DFT results

Task: estimate the r2SCAN result for WTa2O8 (Cm).
Answer: reflectance R at λ = 589 nm 15.37 %, index of refraction n for 589 nm light 2.289, extinction coefficient at 589 nm 0.026, index of refraction n for 193 nm light 1.882 and extinction coefficient at 193 nm 1.393